Computed values

Task: estimate the r²SCAN+U result for LiY5Mo2O12 (Cm).
Answer: maximum atomic magnetic moment μ_max 1.00 μ_B and magnetization 0.00 T

Task: estimate the DFT (r2SCAN) result for hexagonal U2Co3Si (uranium cobalt silicide) (P6_3/mmc, No. 194).
Answer: maximum atomic magnetic moment μ_max 0.90 μ_B, magnetization 0.00 T and abs((N_↑ − N_↓)/(N_↑ + N_↓)) at EF 0.0 %

Q: What does DFT (r2SCAN) give for triclinic Na2Ni2O4I (P-1, No. 2) (remark: the magnetic order is undecided)?
A: The maximum atomic magnetic moment μ_max is 0.81 μ_B, the magnetization is 0.00 T, the abs((N_↑ − N_↓)/(N_↑ + N_↓)) at EF is 0.0 % and the energy gain of the FM state over the most stable alternative spin configuration is -1 meV per magnetic atom.

Task: estimate the DFT (r2SCAN) result for tetragonal ThNiAs2 (thorium nickel arsenide) (P4/nmm, No. 129) (remark: the magnetic order is undecided).
Answer: maximum atomic magnetic moment μ_max 0.24 μ_B, magnetization 0.04 T, abs((N_↑ − N_↓)/(N_↑ + N_↓)) at EF 72 % and energy gain of the FM state over the most stable alternative spin configuration 0.0 meV per magnetic atom